Q: What does r²SCAN give for Ru3AlSi2 (space group P4/mmm)?
A: The unscreened plasma energy of free electrons is 6.25 eV, the least unscreened plasma energy over polarisations is 6.01 eV, the lowest plasmon is 1.60 eV, the width of clear window above plasmon is 0.00 eV, the sunlight absorbed by an opaque piece is 46 % and the daylight through a 10 nm film is 42 %.